When a free-standing HfO₂ slab (parent phase: monoclinic P21/c, orientation: (100), cation layers: 6) (NH substituted for O on both faces, 2 per face per 27 Å² cell) is calculated with r2SCAN+rVV10 (remark: not checked against measurements), the surface stress σs parallel to the 5.18 Å side of the cell (+ tensile, − compressive) is -0.75 N/m, the surface stress f⊥ (perpendicular to the 5.18 Å cell edge, positive for tension) is -1.59 N/m and the surface shear stress magnitude along the 5.18 Å cell vector is 0.00 N/m.